monoclinic Rh10TiGe5 [Pm, monoclinic] / HSE06 hybrid DFT / energy of formation -0.8 eV/atom
orthorhombic Mn5Pd [Amm2, orthorhombic], at the lattice parameters of Mn5Co / WC / density of states within about 0.2 eV of the Fermi level 1.133 states/eV per atom
orthorhombic Cu3W13 [Amm2, orthorhombic] / rev-vdW-DF2 / calculated band gap 0.0 eV
tetragonal AgCu2HfSe4 [I-42m, tetragonal] / DFT (PBEsol) / volume 23 Å³/atom
monoclinic Au8Bi2Sb [C2/m, monoclinic] / DFT (PBEsol) / energy of formation 0.0 eV/atom
Fe2Pt2PdNi2 [C2/m] / r2SCAN meta-GGA / net moment 1.2 μB/atom
VPt2Al4 [R-3m], +1% uniaxial strain along [1-100] / r2SCAN meta-GGA (remark: not the ground state) / volume 16 Å³/atom
Ni2CoAl3 [Cmmm] / DFT (PBEsol) / energy of formation -0.6 eV/atom